Computed values

| Crystal | Symmetry | Case | Method | Ionization potential [eV] |
|---|---|---|---|---|
| ZnUO$_{4}$ | Imma, no. 74 | (001) surface plane | r²SCAN | 7.2 |
| CsAl$_{6}$O$_{2}$N$_{5}$ | I-42m, no. 121 | (001) surface plane | r2SCAN+rVV10 | 1.3 |
| BaHfN$_{2}$ | P4/nmm, no. 129 | (001) surface plane | r2SCAN+rVV10 | 2.2 |
| NaAs | P2$_{1}$/c, no. 14 | (100) surface plane | r2SCAN+rVV10 | 3.3 |
| Cr3VO6 | R-3 | (10-14) surface | r2SCAN+U | 4.6 |
| AgAuSc$_{2}$O$_{4}$ | R-3m, no. 166 | (10-14) surface plane | r2SCAN+rVV10 | 4.8 |
| PaOI$_{3}$ | Pnma, no. 62 | (101) surface plane | r2SCAN+rVV10 | 6.3 |
| AuRhS2 | R3m | (11-20) surface | r2SCAN+rVV10 | 5.6 |
| ZnInAsSe | R3m, no. 160 | (11-20) surface plane | r2SCAN+rVV10 | 5.4 |
| As$_{2}$O$_{5}$ | P4$_{1}$2$_{1}$2, no. 92 | (101) surface plane | r2SCAN+rVV10 | 8.6 |
| Be2TeSe | Pca21 | (320) surface | r2SCAN+rVV10 | 5.9 |
| BaSi$_{2}$O$_{5}$ | P2$_{1}$/c, no. 14 | (100) surface plane | r²SCAN | 3.6 |
| Ba$_{2}$BiScO$_{6}$ | Fm-3m, no. 225 | (311) surface plane | r²SCAN | 4.3 |
| HgB$_{4}$As$_{4}$S | I-4, no. 82 | (210) surface plane | r2SCAN+rVV10 | 5.4 |
| orthorhombic ZnGeN2 | Pna21 | (100) surface | r²SCAN | 5.6 |
| AgZn$_{2}$BSe$_{4}$ | I-42m, no. 121 | (102) surface plane | r²SCAN | 5.6 |
| Gd$_{2}$FeN$_{3}$ | Immm, no. 71 | (001) surface plane | r²SCAN | 3.3 |
| ordered Mg$_{0.5}$Cd$_{0.5}$S | Pna2$_{1}$, no. 33 | (120) surface plane | r2SCAN+rVV10 | 6.5 |
| InAlO$_{3}$ | R-3, no. 148 | (0001) surface plane | r²SCAN | 5.9 |
| Cs$_{2}$WO$_{4}$ | C2, no. 5 | (001) surface plane | r2SCAN+rVV10 | 5.5 |
| Y$_{2}$GeO$_{5}$ | C2/c, no. 15 | (100) surface plane | r²SCAN | 6.1 |
| ordered Mg$_{0.75}$Zn$_{1.25}$PtO$_{4}$ | P2/m, no. 10 | (10-1) surface plane | r²SCAN | 4.1 |
| SrTi$_{3}$O$_{7}$ | P2$_{1}$/m, no. 11 | (100) surface plane | r²SCAN | 5.5 |
| HfTe$_{2}$ | Fd-3m, no. 227 | (100) surface plane | r2SCAN+rVV10 | 5.3 |